First-principles data

GGA-PBEsol gives Ni4Pt [C2/m, #12] ((010)-layered antiferromagnetic order) (remark: doubtful) a N(E) within ~0.4 eV of E_F of 1.975 states/eV per atom.
GW (G₀W₀@PBE) gives ordered Ge0.75Si0.25 [R3m, #160] (biaxially strained by +1.2% in the (11-20) plane) a computed band gap of 0.7 eV.
MACE-MPA-0 (machine-learned potential) predicts that ordered HgS0.75Se0.25 [P3m1, #156] has a lowest optical phonon frequency at Γ (imaginary shown as negative) of 13.15 cm^-1.
r²SCAN+rVV10 predicts that Al2HfO6Sr [R32, #155] has a computed E_g (direct) of 4.159 eV.
PBE0+D3(BJ)-ATM predicts that 3C-silicon carbide has a computed E_g (direct) of 6.461 eV. In experiments on it, the smallest direct gap is 5.8 eV (3C, X5v-X1c critical point transition, assigned with band calculation, reflectivity).
PET-OMat-S (machine-learned potential) predicts that manganese gallate [Fd-3m, #227] has a bulk modulus K of 157 GPa.
GGA-PBE gives Sn2ZnSe3 [I4/mmm] a V/N of 26 Å³ per atom.
PET-MAD-S 1.6 (machine-learned potential) predicts that GaP2Sb [P3m1, #156] (remark: doubtful: it relaxed to a cell whose proportions differ from the given one's by over 8%) has a V/N of 26 Å³ per atom.
PET-OMat-S (machine-learned potential) predicts that Ti3Sn [Fm-3m] (remark: without LO-TO splitting) has a top zone-centre optical mode of 243 cm^-1.
GGA-PBE gives N3Sc2Y [P-3m1, #164] ([1-100] axis strained uniaxially by -0.8%) an average transverse strain of 0.163 %.
HSE predicts that Ba3Hf2O9Zr [P4/mmm, #123] has a computed E_g (direct) of 5.085 eV.
MACE-MPA-0 (machine-learned potential) gives an atomically thin sheet of GeSSe an in-plane ⟨Y_2D⟩ of 54.73 N/m.
PBE+D3(BJ) gives MoSe4Ti [P-6m2, #187] a formation energy per atom of -0.8 eV atom⁻¹.
PBE0@PBE gives thortveitite-type magnesium diphosphate (biaxially strained by +1.6% in the (001) plane) a computed E_g (direct) of 8.323 eV.
DFT-LDA gives ordered Cd0.8Hg0.2Te [Imm2, #44] a CBM effective mass of 0.03 mₑ.
GGA-PBEsol predicts that AlB2GaN4 [Amm2, #38] (remark: without LO-TO splitting) has a top zone-centre optical mode of 940 cm^-1.
CHGNet 0.3.0 (machine-learned potential) gives L12 Cu3Pd a longitudinal sound velocity v_l (polycrystalline) of 4.345 km s⁻¹, a transverse acoustic velocity v_T in polycrystalline form of 1.767 km s⁻¹ and an elastic-constant Debye temperature T_D of 254.6 K. Measurements on Cu3Pd (Fm-3m) find a Debye temperature of 323 K (calorimetric, disordered).
PET-OMat-S (machine-learned potential) gives BiFe3Ga [R-3m, #166] (biaxially strained by -1.6% in the (0001) plane) a V/N of 15 Å³ per atom.
vdW-DF2 predicts that KNN [R3, #146] has a CBM effective mass of 0.79 mₑ.
r²SCAN gives BeSSe2Zn2 [P3m1, #156] a lowest optical phonon frequency at Γ (imaginary shown as negative) of 52.60 cm^-1, a mean electronic dielectric constant ε_∞ of 5.832, a polarization-averaged long-wavelength refractive index of 2.415 and a birefringence n_∥ − n_⊥ relative to the optic axis of 0.009.
GGA-PBEsol gives ordered Ta0.2Nb0.8C [Amm2, #38] (in the unit cell of TaNb4N5) a computed band gap of 0.0 eV.
GGA-PBEsol predicts that NiSi2Ti [P4/mmm, #123] (remark: without LO-TO splitting) has a top zone-centre optical mode of 410 cm^-1.
r²SCAN predicts that LiMg2 [P6_3/mmc, #194] ([0001] axis strained uniaxially by +2%) (remark: doubtful) has a N(E) within ~0.2 eV of E_F of 0.366 states/eV per atom.
SCAN predicts that ErGa2 [P6/mmm, #191] (biaxially strained by -0.5% in the (10-10) plane) has a net spin moment of 1.0 μB/atom.
GGA-PBEsol predicts that potassium tetrafluoromanganate(II) [I4/mmm, #139] has a largest atomic spin magnetic moment of 4.478 μB. As measured, it has an ordered moment of 4.54 μB (K2NiF4 type, single crystal, for Mn, 4.2 K, neutron scattering).
revTPSS predicts that AlBiFe2O6 [R3, #146] (in the unit cell of ScBiFe2O6) has a largest atomic spin magnetic moment of 3.835 μB.
rVV10 predicts that LaTe2 [P4/nmm] (remark: doubtful: it includes the strain energy of another functional's geometry) has a formation energy per atom of -1.4 eV atom⁻¹.
PET-OMat-S (machine-learned potential) gives Al7MoPt3W [P312, #149] (biaxially strained by -4.5% in the (11-20) plane) a V/N of 15 Å³ per atom.
GGA-PBE predicts that CoMnNiPd [Pmm2, #25] has a distance from Pd to its farthest first-shell neighbor of 2.732 Å.
revPBE gives B2 W0.5Mo0.5 [Pm-3m, #221] (P4/mmm symmetry prior to optimization) a bulk modulus K of 285 GPa.
GGA-PBE predicts that BaIr6Si4Ti [P6/mmm, #191] (remark: doubtful: it includes the strain energy of another functional's geometry) has a formation energy per atom of -0.4 eV atom⁻¹.
GGA-PBE gives Hg3Zn2Se2Te3 [R3m] (+1.2% uniaxial strain along [11-20]) a V/N of 31 Å³ per atom.